First-principles data

Ge/GaAs0.0625P0.625Sb0.3125 grown on MgS(110)
functional: HSE06 with spin–orbit coupling
hole barrier from the first layer into the second: 0.447 eV
theoretical first layer's gap: 0.713 eV
theoretical second layer's gap: 1.505 eV

largely disordered CdTl on amorphous HfO2 with 7 O/nm² between them
functional: DFT-r2SCAN
remark: a learned potential made the glass
work function of the parted electrode: 4.663 eV

V2Ga5 on an InAlAs2(001) substrate
functional: DFT-r2SCAN
interface energy: 0.91 J/m²

cubic Ag2MoO4(110) covered by orthorhombic NiSb2(010)
functional: r²SCAN+rVV10
shortest distance across: 1.91 Å
interface dipole: -0.66 eV

cubic MgS(100) covered by cubic BAs(110)
functional: r²SCAN+rVV10
work of separation: 0.28 J/m²
shortest distance across: 2.02 Å
interface dipole: 0.83 eV

orthorhombic InGaN2(110) [wurtzite (10-10)] covered by tetragonal K2PtCl4(201)
functional: r²SCAN+rVV10
work of separation: 0.52 J/m²
shortest distance across: 2.59 Å
interface dipole: -1.21 eV

PdCu on a β-Ga2O3(100) substrate
functional: r²SCAN with HSE06 band edges
remark: this method failed its lab check
electron barrier: 0.53 eV
hole barrier: 3.66 eV

S in place of Ge at the interface of NiGe(212) on Ge(001), 1.55×10¹⁴ per cm²
functional: DFT-r2SCAN
remark: a nearly equal site gives another shift; the contact is strongly strained; an idealized interface; this method failed its lab check
energy relative to the main interface site (in place of Ge, in the interior of Ge): 1.73 eV
energy relative to the main interface site (as an interstitial, in the interior of Ge): 1.84 eV
energy relative to the main interface site (in place of Ge, in the seventh atomic layer of Ge): 1.62 eV
energy relative to the main interface site (in place of Ge, in the third atomic layer of Ge): 0.63 eV
energy relative to the main interface site (in place of Ge, in the first atomic layer of Ge): 0.00 eV
energy relative to the main interface site (in place of Ge, in the second atomic layer of NiGe): 0.05 eV

orthorhombic LaScO3(100)/rhombohedral BaTiO3(11-20) heterointerface
functional: r²SCAN+rVV10 with HSE06 band edges
valence offset (film less substrate): -0.04 eV
conduction offset (film less substrate): 2.13 eV

a-P0.7Ta0.3O2.5/3C-SiC interface
functional: dielectric-dependent PBE0
remark: a learned potential made the glass; this method failed its lab check
theoretical insulator gap: 6.701 eV

crystalline ReTi on amorphous ZrO2
functional: r²SCAN with HSE06 band edges
remark: a learned potential made the glass; doubtful
hole barrier: 3.975 eV

Ta2Co on a 6H-SiC(0001) substrate
functional: r²SCAN with HSE06 band edges
remark: this method failed its lab check
electron barrier: 0.45 eV
hole barrier: 2.46 eV